Calculated properties

* intermetallic CoAl$_{12}$ (space group Im$\bar{3}$, cubic), (001) slab, thickness t = 7.4 Å: GGA-PBEsol work function φ 4.06 eV
* Sc$_{3}$GaAl$_{2}$N$_{6}$ (scandium gallium aluminum nitride) (space group Cm, monoclinic): PET-MAD-S 1.6 (machine-learned potential) ΔH$_{f}$ -1.58 eV atom⁻¹
* intermetallic La$_{2}$NiAgZn (space group P2$_{1}$/m, monoclinic), (001) slab, thickness t = 20.7 Å: GGA-PBEsol work function φ 3.04 eV
* intermetallic TaNb$_{6}$ (space group I4/mmm, tetragonal), (100) slab, thickness t = 8.2 Å: HISS average DOS within approximately ±0.2 eV of the Fermi level 0.646 states/eV per atom
* Bi$_{2}$Se$_{3}$ (dibismuth triselenide) (space group R$\bar{3}$c, rhombohedral): HSE ΔH$_{f}$ -0.33 eV atom⁻¹; vs experiment: Bi2Se3 (R-3m): formation enthalpy -33.5 kcal/mol (298 K, high-temperature calorimetry)
* Hf$_{2}$Zr$_{3}$MoN$_{6}$ (hafnium zirconium molybdenum nitride) (space group P31m, trigonal), neutral Mo-on-Hf antisite defect (MoHf), 36-atom simulation cell: r²SCAN average DOS within approximately ±0.4 eV of the Fermi level 0.366 states/eV per atom
* intermetallic Y$_{6}$RhZn (space group C2/m, monoclinic), Al on the Zn site (AlZn), 1 out of 4: r2SCAN+SOC (remark: doubtful: it includes the strain energy of another functional's geometry) ΔE$_{sub}$ 0.05 eV
* intermetallic La$_{2}$PtCu$_{3}$Al$_{4}$ (space group C222, orthorhombic), Sn on the Al site (SnAl) (site 2 of 3), 1 out of 12: MS-B86bl average DOS within approximately ±0.4 eV of the Fermi level 0.601 states/eV per atom
* Sr5N2S2 (space group C2/m), (010) surface, 9.7 Å film: r2SCAN+D3(BJ)+SOC (remark: doubtful: it includes the strain energy of another functional's geometry) surface energy σ 0.78 J/m^2
* GeSiCSn (space group Pmm2, orthorhombic), (010) slab, thickness t = 9.4 Å: r2SCAN+D3(BJ) surface energy σ 1.38 J/m^2
* LaRu$_{2}$Ge$_{2}$ (lanthanum ruthenium germanide) (space group I4/mmm, tetragonal), (100) slab, thickness t = 4.3 Å: PET-OMat-S (machine-learned potential) surface energy σ 1.50 J/m^2
* Co3Si (space group P63/mmc), V substituting for Co, 1 in 18: HSE (remark: doubtful: it includes the strain energy of another functional's geometry) ΔE$_{sub}$ -1.37 eV
* BaCuSi (barium copper silicide) (space group P$\bar{6}$m2, hexagonal), (11$\bar{2}$0) slab, thickness t = 10.3 Å: TM work function φ 2.81 eV
* Sr$_{2}$TiPtO$_{6}$ (strontium titanium platinum oxide) (space group I4/m, tetragonal): r2SCAN+D3(BJ) theoretical largest spacing between adjacent energy levels near the Fermi level 1.387 eV, theoretical gap between the highest occupied and lowest unoccupied levels 1.387 eV
* WMoC (tungsten molybdenum carbide) (space group Pca2$_{1}$, orthorhombic): BLYP average DOS within approximately ±0.4 eV of the Fermi level 0.542 states/eV per atom
* Ta2W2Mo (space group R-3m), (10-11) surface, 11.3 Å film: r²SCAN average DOS within approximately ±0.2 eV of the Fermi level 0.757 states/eV per atom
* α-dimagnesium tricarbide, Li on the Mg site (LiMg), 1 out of 16: r²SCAN cell parameter a 5.283 Å, lattice parameter b 6.465 Å, lattice constant c 3.662 Å, average distance from the dopant site to its 5 nearest neighbors 2.337 Å, relative variation of the volume per atom -0.144 %
* BaTaSe$_{3}$ (barium tantalum selenide) (space group P6$_{3}$/mmc, hexagonal), (10$\bar{1}$0) slab, thickness t = 6.1 Å: vdW-DF-cx average DOS within approximately ±0.2 eV of the Fermi level 0.386 states/eV per atom
* SnGe$_{2}$Se$_{2}$Te (space group Cmc2$_{1}$, orthorhombic), (110) slab, thickness t = 5.7 Å: HSE electron affinity 3.35 eV
* Sc$_{4}$TiN$_{4}$ (scandium titanium nitride) (space group I4/m, tetragonal), (100) slab, thickness t = 13.9 Å: WC work function φ 2.17 eV
* Pt2AgSe4 (space group I41/amd), P substituting for Se, 1 in 16: GGA-PBEsol average DOS within approximately ±0.4 eV of the Fermi level 0.403 states/eV per atom
* Cu$_{5}$Si$_{2}$S$_{7}$ (space group P1, triclinic), Ag on the Cu site (AgCu) (site 3 of 3), 1 out of 10: HSE ΔE$_{sub}$ 0.59 eV
* MgZn4S4Se (space group Imm2): r²SCAN atomic volume 20.8 Å³/atom
* Ta$_{4}$SiSe$_{8}$ (space group F$\bar{4}$3m, cubic), (001) slab, thickness t = 15.5 Å: r²SCAN surface energy σ 0.22 J/m^2